orthorhombic GeO4Si (Cmmm), (100) surface, film thickness 12.3 Å; PBEsol+D3(BJ); ionization energy: 8.0 eV
monoclinic Ge2SiSn (Pm), neutral interstitial Li atom, relative to the pure elements, supercell of 24 atoms; AM05 (remark: doubtful: it includes the strain energy of another functional's geometry); defect formation energy: -0.1 eV
monoclinic Ca2Cu3O6Sr (P2/m); DFT (r2SCAN); density of states within about 0.4 eV of the Fermi level: 0.177 states/eV per atom
trigonal Al3Cu (P-3m1); DFT (PBEsol); lattice constant a: 2.779 Å; lattice constant c: 8.791 Å; density: 4.080 g/cm³; mean distance to the nearest neighbour: 2.639 Å; shortest distance between two atoms: 2.592 Å
hexagonal Al3Lu (P6_3/mmc), substitutional Pb impurity at the Al site, 1-in-18 replacement; DFT (r2SCAN); lattice constant a: 6.171 Å; lattice constant c: 4.600 Å; mean distance from the doped site to its 12 nearest neighbours: 3.040 Å; change in volume per atom: 2.946 %
tetragonal BaCu4O4Sr (I-4m2); DFT (PBE); mean electron mass: 0.39 m_e
monoclinic AlN6Sc5 (C2/m), (100) surface, film thickness 13.4 Å; DFT-LDA (remark: doubtful: it includes the strain energy of another functional's geometry); surface energy: 1.4 J/m2
FeTi2S4 (C2/m), (001) surface, 5.1 Å film; DFT (r2SCAN) (remark: doubtful: it includes the strain energy of another functional's geometry); surface energy: 1.6 J/m2